Simulation summary

Σ83 (735)[11-2] symmetric tilt grain boundary in CsCl-type IrAl by LAK + Landauer transport (remark: the same calculation in r2SCAN missed its lab check on pure metals' clean boundaries; may not be converged) => area-specific resistance 11.3 fΩ m², average electron reflection coefficient 76.2 %, Landauer conductance per unit cross-sectional area 0.06723 ×10¹⁵ S/m²
Co/Si-terminated CoSi(100) with one Si atom in the outermost plane replaced by Sn by RPBE on rescaled rev-vdW-DF2 geometries (remark: the same calculation in rev-vdW-DF2 missed its lab check on pure metals; the clean slab may be magnetic) => substitution energy referenced to solid α-Sn and solid Si 0.36 eV
C in place of one Si atom 4.5 Å below the Si-terminated IrSi(011) surface, axes b < a < c by r²SCAN+rVV10 on rescaled rev-vdW-DF2 geometries (remark: the same calculation in rev-vdW-DF2 missed its lab check on pure metals) => ΔE for host + CH4(g) → host with C in place of one Si + 2 H2(g) + Si(s) 5.43 eV
tetragonal YRh2B2C [I4/mmm], r2SCAN-relaxed structure by HSE06 => areal ballistic conductance for transport normal to the (001) plane 0.493 ×10¹⁵ S/m², areal ballistic conductance for transport normal to the (100) plane 0.506 ×10¹⁵ S/m², areal ballistic conductance for transport normal to the (110) plane 0.533 ×10¹⁵ S/m², areal ballistic conductance for transport normal to the (101) plane 0.499 ×10¹⁵ S/m², areal ballistic conductance for transport normal to the (111) plane 0.525 ×10¹⁵ S/m²